Crystal	System	Theory	Cu–ligand Wiberg bond order (ring N donor)	WBI_min(Cu–OH2)	Highest Wiberg bond index (WBI) between Cu and a coordinated water molecule
[Cu(C7H6N2)(H2O)2]+ (solvent: water)	distorted T-shaped, singlet, ligand bound by 1 ring N, protonated at ring N; ligand, in any protonation state: benzimidazole	ωB97M-V/SMD//B3LYP-D4 with no outer waters	0.28	0.06	0.17